Computed values

Crystal	System	Theory	Result
gaseous V(NEtMe)4	name: tetrakis(ethylmethylamido)vanadium	ωB97X-D3(BJ)	Hirshfeld charge on V 0.42 e; Hirshfeld charge on each ethylmethylamido ligand -0.11 e; Hirshfeld spin density on V 1.00; Hirshfeld spin population on each ethylmethylamido ligand 0
gaseous VO(OiPr)2⁻	triplet, anion of: diisopropoxooxovanadium	ωB97X-D3(BJ)	Hirshfeld charge on V 0.33 e; Hirshfeld atomic charge of the terminal O on the V centre -0.51 e; Hirshfeld charge on each isopropoxo ligand -0.41 e; Hirshfeld spin density on V 1.93; Hirshfeld spin population of the monatomic O ligand on the central V -0.07; Hirshfeld spin population on each isopropoxo ligand 0.07
gaseous VCl4⁻	triplet, anion of: vanadium tetrachloride	ωB97X-D3(BJ)	Hirshfeld charge on V 0.22 e; charge on each chlorine atom by Hirshfeld partitioning -0.30 e; Hirshfeld spin density on V 1.82; unpaired spin population on each chlorine from Hirshfeld analysis 0.05
gaseous VCl3(NMe2)⁻	triplet, anion of: trichloro(dimethylamido)vanadium	ωB97X-D3(BJ)	Hirshfeld charge on V 0.27 e; lowest Hirshfeld partial charge on any Cl atom -0.35 e; maximum Cl partial atomic charge (Hirshfeld) -0.34 e; q_Hirshfeld(NMe2) -0.23 e; Hirshfeld spin density on V 1.83; least positive Hirshfeld spin population of any chlorine atom 0.04